| compound | space group | case | functional | remark | result |
|---|---|---|---|---|---|
| shorted parallel-plate capacitor made of (0001)-oriented WZ Al0.67Sc0.33N and (111)-oriented, titanium-terminated TiN electrodes | - | 8 cation planes thick, ordered alloy with zigzag chains of the rarer cation, rock-salt TiN strained to fit the film, abrupt single-domain model, with Mo in place of the metal of the electrode's first plane at its top interface, at the bottom electrode | RPBE on r2SCAN+rVV10 geometries | the same calculation in r2SCAN+rVV10 missed its lab check; the electrode is strained by up to 5.6%; an electrode reconstructed; includes any change in the interface's bonding | change in the electron barrier on polarization switching (pointing away from the electrode minus toward it) -0.95 eV |
| the aqueous cleavage of the Ge-O bond of Ge(OH)3-OSiH3 (a cluster model of SiGe's oxide) by OH⁻ | - | 4 further explicit waters, etchant at 1 mol/L, an alternative to the lowest path found, associative path | LC-ωPBE-D3(BJ)/SMD//B3LYP-D4 | this method missed its lab check | Gibbs energy barrier at 25 °C (largest rise from the reactants or any minimum reached first) 32.6 kJ/mol |
| Mo(110) with a (2×1) half-layer of O in threefold hollows | - | band of the symmetric Mo-O stretch of O bonded to three Mo (8 modes per cell), 1.1 nm² cell | r2SCAN+rVV10 | such values missed their lab check in r2SCAN+rVV10 | harmonic wavenumber of the band's lowest mode 543 cm-1; harmonic wavenumber of the band's highest mode 600 cm-1 |
| amorphous In-Zn-O with In:Zn = 5:1 | - | O atom (bonded to 4 In at 2.11 to 2.29 Å), defect-free, quenched sample 3 | r2SCAN with semicore states | such values missed their lab check; a learned potential made the glass; the sign means little, as η is near 1 | quadrupole coupling C_Q of ¹⁷O -1.49 MHz |
| AlH(CH3)2* → AlH(CH3)* + CH3* over IrAl(110) terminated by Al and Ir, Cl precoverage 7.8 nm⁻² | - | 1.02 nm² cell | RPBE//rev-vdW-DF2 | the saddle has no imaginary mode on a rigid slab; the surface itself rearranges; the layer rearranges into a higher form than its reference, and a lower one may exist; the barrier may be too low, as DFT didn't follow the whole path; it binds differently on the clean surface | energy of the transition state less that on the clean surface, both relative to the gas 1.93 eV |
| gaseous GeH3Me | - | name: methylgermane | binary-encounter-Bethe (BEB) theory on Hartree-Fock orbitals with an ωB97M-V threshold | this method missed its lab check | peak total electron-impact ionization cross section 7.57 Å² |
| Al(CH2CHCH2)(CH3)2* → Al(CH3)2* + CH2CHCH2* on Al-terminated Ni2Al3(10-11) | - | - | harmonic transition-state theory on rev-vdW-DF2 | this method missed its lab check on barriers | log10 of the forward rate constant in s⁻¹ (200 °C) 12.2; log10 of the forward rate constant in s⁻¹ (300 °C) 12.4; log10 of the forward rate constant in s⁻¹ (400 °C) 12.6; log10 of the backward rate constant in s⁻¹ (300 °C, per site at unit coverages) 9.4; log10 of the reaction probability per collision from the gas (300 °C) 0.0 |
| substitutional Cl on the O site in amorphous Ga-Zn-O (Ga:Zn = 5:1) | - | at an O site originally bonded to Ga at 1.87 Å, Ga at 1.93 Å, Ga at 1.95 Å | DD-PBE0 | a learned potential made the glass; not checked against measurements; one site in one model; includes a lasting rearrangement of the glass | Fermi level, counted upwards from the conduction band minimum, at which the ion takes two electrons and parts into a neutral O vacancy and a distant ion (charge +1) -0.94 eV |
| polar orthorhombic Hf0.5Zr0.5O2 (space group 29) with cation-site Tm at 12.5% and compensating O vacancies on 3.12% of the O sublattice | - | stress-free, one quasi-random Hf14Zr14Tm4O62 cell, single domain, axis 1 the long one and 3 along the polarization as counted from fluorite | DFT-HSE06 | not checked against measurements; functionals disagree widely | piezoelectric constant d33 -0.3 pm/V; piezoelectric constant d33,f of a clamped film (along c) -0.86 pm/V |
| antiferrodistortive TiSrO3 | - | Ir-for-Ti substitution, charge +1, spin 1, about C1 symmetry, nucleus: Ti with 6 O at 1.86 to 2.11 Å, 3.99 Å from the atom with the most spin, mean of 2 alike | r2SCAN on HSE06 geometries | hardly checked against measurements for such a metal; some of the distortion may be the host's own; in a test radical the isotropic part was over 25% off the all-electron value | isotropic ⁴⁷Ti hyperfine coupling a 0.83 MHz; axial ⁴⁷Ti hyperfine coupling b (A∥ = a + 2b) -0.04 MHz |
| bare alpha-Al2O3 (0001) | - | B atom (in BCl2; bonded to 2 Cl, and to O of the surface) of the adsorbed product of the step BCl3 → BCl2* + Cl*, coverage 0.73 per nm² | r2SCAN+rVV10 | the product may have lower forms | shortest bond length B-Cl 1.75 Å; longest bond length B-Cl 1.82 Å; bond length B-O (to the surface) 1.33 Å; height above the adsorbate-free surface's top heavy atom 1.6 Å |
| Si(100)-(2×1) with 0.5 ML OH and 0.5 ML H (one of each on every dimer, OH all on one side of the row) | - | band of the Si-O stretch of OH bonded to Si (2 modes per cell) at the reacting site before the step O-H* + MoO2Cl2 → O-MoO2Cl* + HCl, 1.2 nm² cell | r2SCAN+rVV10 | - | harmonic wavenumber of the band's lowest mode 804 cm-1; harmonic wavenumber of the band's highest mode 818 cm-1 |
| Ni2Si | #62 | Na-for-Ni substitution, the lowest of the inequivalent sites, rich limits set by the pure elements or spontaneous vacancies, ignoring other compounds | optB86b-vdW on r2SCAN geometries | not checked against measurements | solution energy (Ni-rich, Na from bulk Na) 2.55 eV; solution energy (Si-rich, Na from bulk Na) 1.75 eV |
| O-vacancy defect near the HfO2(100) (orthorhombic)/SiO2 (amorphous) interface | - | 3.0 Å into the orthorhombic HfO2 from interface 2, at a site bonded to 4 Hf, Fermi level at the VBM of orthorhombic HfO2, against O2 molecules | DFT-HSE06 | one site in one model; not checked against measurements | formation energy (charge +1) 2.22 eV; formation energy (charge 0) 6.24 eV; formation energy (charge -1) 11.60 eV; formation energy (charge -2) 16.69 eV |
| amorphous InGaZnO_x (In/Ga/Zn molar ratio 1/4/1) | - | H atom (neighbours Ga at 1.55 Å (which has 3 O); nearest O at 2.73 and 2.88 Å; H at 2.28 Å) at an O vacancy holding two H (charge 0; as two H on metals; the missing O was bonded to 3 Ga; nearest metals Ga at 2.1 Å, Ga at 2.3 Å, Ga at 2.9 Å, Zn at 3.0 Å and Ga at 3.2 Å) | HSE06 on r2SCAN geometries | such values missed their lab check, which had only other elements; a learned potential made the glass; includes a lasting rearrangement of the glass | quadrupole coupling C_Q of ²H 0.076 MHz; field-gradient asymmetry η 0.02 |
| amorphous In-Ga-Zn oxide (In:Ga:Zn = 10:1:1) | - | O atom (neighbours In at 2.01 Å (which has 5 O), In at 2.08 Å (6 O); 3.85 Å from the defect) at an O vacancy (charge +2; the missing O was bonded to 2 In and 1 Ga; nearest metals Ga at 1.3 Å, In at 2.4 Å, In at 2.5 Å, Zn at 2.9 Å and In at 3.3 Å) | r2SCAN with a full core hole | such values missed their lab check; a learned potential made the glass; includes a lasting rearrangement of the glass | shift of the onset of the O K-edge absorption (relative to the same atom without the defect) -1.14 eV; shift of the centroid of the O K-edge absorption (relative to the same atom without the defect) -0.21 eV |
| [WO3(C6H4NO2)(OH)]²⁻(aq) | - | distorted octahedral, singlet, ligand bound by 1 carboxyl O and 1 ring N; ligand, in any protonation state: picolinate | ωB97M-V/SMD//B3LYP-D4 with no outer waters | - | intrinsic atomic orbital charge on W 1.97 e; intrinsic atomic orbital charge on the picolinate ligand -0.63 e; mean intrinsic atomic orbital charge per oxo ligand -0.91 e; intrinsic atomic orbital charge on the hydroxide ligand -0.61 e; intrinsic atomic orbital charge on the most positive H 0.374 e |
| 6-layer stack of BN in Ab Bc Ca Bc Ca Bc stacking | - | sites lettered from the bottom, anions in capitals | r2SCAN+rVV10 | not checked against measurements | valence band maximum relative to the vacuum above (at K) -5.970 eV; share of the valence band maximum on layer 1 from the bottom 100 %; share of the valence band maximum on layer 2 from the bottom 0.00 %; share of the valence band maximum on layer 3 from the bottom 0.00 %; share of the valence band maximum on layer 4 from the bottom 0.00 %; share of the valence band maximum on layer 5 from the bottom 0.00 % |
| ordered Hf0.5Zr0.5O2 | #7 | Y–N complex (Y_Hf–N_O), polar orthorhombic phase, Hf and Zr in alternate (001) planes, charge 0, on the O site with 2 Zr at 2.04 to 2.16 Å and 1 Hf at 2.13 Å, atom: Y with 7 O at 2.17 to 3.02 Å and 1 N at 2.40 Å, part of the defect | r2SCAN ΔSCF | such values missed their lab check, which had only other elements | core-level Y 3d binding-energy shift (relative to Y on Hf's site at charge -1) 0.16 eV; initial-state part of the Y 3d shift (relative to Y on Hf's site at charge -1) 0.23 eV; final-state (screening) part of the Y 3d shift (relative to Y on Hf's site at charge -1) -0.07 eV |
| an SnS-type monolayer of SnGeSSe (Ge and S above, Sn and Se below) | - | in a form with no polar shift, on the polar form's lattice | DFT-r2SCAN | not checked against measurements | energy relative to the polar form 758.50 meV per 4-atom cell |
| amorphous Ga-Zn oxide (Ga:Zn = 1:1) | - | O atom (bonded to 2 Ga and 1 Zn; to 2 Ga and 2 Zn without the defect; 3.12 Å from the defect) at an O vacancy (charge +2; the missing O was bonded to 1 Ga and 3 Zn; nearest metals Ga at 2.2 Å, Zn at 2.7 Å, Zn at 2.8 Å, Zn at 2.8 Å and Zn at 3.1 Å) | DFT-r2SCAN | not checked against measurements; a learned potential made the glass; includes a lasting rearrangement of the glass; without the cell's charged background, about 0.2 eV higher per unit of positive charge; with the core hole its sign may differ | initial-state O 1s binding-energy shift (relative to its element's mean in the defect-free film) -0.28 eV; initial-state O 1s binding-energy shift (relative to the same atom without the defect) -0.49 eV |
| AlRu | #221 | freestanding (110) thin film (t = 4.01 nm), 19 atomic layers, 300 K, current along [1-10] | DFT-r2SCAN | not checked against measurements; a slightly lower magnetic state may exist | ballistic conductance per width (Fermi level shifted by -0.2 eV) 54.9 G₀/nm; ballistic conductance per width (Fermi level shifted by -0.1 eV) 53.0 G₀/nm; ballistic conductance per width (Fermi level shifted by +0.1 eV) 46.4 G₀/nm; ballistic conductance per width (Fermi level shifted by +0.2 eV) 39.3 G₀/nm |
| otherwise H-covered Ge(001)-2×1 | - | reaction SiH2CH3* + H* → SiH2* + CH4(g) (elimination from an adsorbed fragment; the group's CH3 leaves with the other site's H) at the two atoms of one dimer (Ge-SiH2CH3 and Ge-H), 2.56 nm² cell | RPBE//r2SCAN+rVV10 | not checked against measurements | reaction energy (to the separated products, at the best site found) 0.65 eV |
| amorphous InGaZnO_x (In/Ga/Zn molar ratio 2/3/1) | - | Zn atom (bonded to 4 O; 3.46 Å from the defect) at an O vacancy (charge 0; the missing O was bonded to 1 In and 2 Ga; nearest metals In at 1.3 Å, Ga at 1.8 Å, Ga at 2.4 Å, In at 3.3 Å and Zn at 3.5 Å) | DFT-r2SCAN | not checked against measurements; a learned potential made the glass; with the core hole its sign may differ | initial-state Zn 1s binding-energy shift (relative to its element's mean in the defect-free film) 0.24 eV; initial-state Zn 1s binding-energy shift (relative to the same atom without the defect) 0.01 eV |
| NHNH on Ir(100) | - | - | RPBE//rev-vdW-DF2 | the same calculation in rev-vdW-DF2 missed its lab check | adsorption energy (negative if bound) -2.25 eV; formation energy (against NH3(g) and H2(g)) 1.00 eV |
| quartz (SiO2) | #154 | Li–Ga complex (Li_i–Ga_Si), charge 0, atom: Ga with 4 O at 1.78 to 1.86 Å, part of the defect | r2SCAN ΔSCF | such values missed their lab check, which had only other elements | core-level Ga 2p binding-energy shift (relative to Ga on Si's site at charge -1) 1.36 eV; initial-state part of the Ga 2p shift (relative to Ga on Si's site at charge -1) 1.37 eV; final-state (screening) part of the Ga 2p shift (relative to Ga on Si's site at charge -1) -0.01 eV |
| bare Cu(100) surface | - | Si atom (in SiH2; bonded to 2 H, and to 4 Cu of the surface) of reacted SiH2I2 (split into SiH2 (on Cu) and 2 × I (on Cu)), coverage 0.99 per nm² | r2SCAN+rVV10 | other products may be lower | shortest bond length Si-H 1.49 Å; longest bond length Si-H 1.64 Å; shortest bond length Si-Cu (to the surface) 2.32 Å; longest bond length Si-Cu (to the surface) 2.34 Å; height above the adsorbate-free surface's top heavy atom 1.5 Å |
| monoclinic HfO2(001) after amination, with bridge-bonded NH2 at 3.8 nm⁻² and bridge-bonded OH at 3.8 nm⁻² | - | F atom (bonded to 2 Hf of the surface) of reacted MoF6 (split into F5Mo (on O) and F (on Hf)), coverage 0.95 per nm² | HSE06 ΔSCF on r2SCAN+rVV10 geometries | its lab check passed, but had no case like this; the surface is metastable, as it has a lower form; other products may be lower | core-level F 1s binding energy (from the vacuum level of the adsorbate-free surface, calibrated to one measured line) 689.43 eV |
| Cu2O | #224 | Zn–N complex (Zn_Cu–N_O), charge 0, C3v symmetry, local vibrational mode: the 2nd highest of 2, 2-fold degenerate | HSE06 at r2SCAN's lattice | its lab check passed, but had no case like this | harmonic wavenumber 692 cm-1 |
| OH-terminated amorphous InGaZnO4 (6.9 OH nm⁻²) | - | reaction O-H* + O-TaCl4* → (O)2TaCl3* + HCl (later ligand exchange; following O-H* + TaCl5 → O-TaCl4* + HCl; the grafted Ta is bonded to one O and one OH of the surface), 1.16 nm² cell | r2SCAN+rVV10 | one patch of a glass that a learned potential made | highest occupied level of the slab (before the step, relative to vacuum) -6.53 eV; lowest unoccupied level of the slab (before the step, relative to vacuum) -4.72 eV; change in the cell's outward dipole (at the transition state, from the surface before the step) -0.02 e Å |
| zinc-blende CdTe | F-43m | Ru on Cd's site, net spin 3 μB at charge +1 and 4 μB at charge 0, in a metastable form at charge +1 | DFT-HSE06 | a lower electronic state was found | mass-weighted displacement ΔQ between the charge states (+1/0) 5.90 amu^½ Å; largest displacement of an atom between the charge states (+1/0) 0.16 Å |
| isolated Ag adatom on graphene under 1.5% biaxial tensile strain | - | - | transition-state theory on r2SCAN+rVV10 | this method missed its lab check on barriers; the prefactor is assumed, and may be tenfold off; only a scale, as the barrier is under 3 kT | rate per path of hopping in the easiest direction (25 °C) 6e+12 s⁻¹; rate per path of hopping in the easiest direction (100 °C) 7.5e+12 s⁻¹; rate per path of hopping in the easiest direction (250 °C) 1.1e+13 s⁻¹; rate per path of hopping in the easiest direction (400 °C) 1.4e+13 s⁻¹ |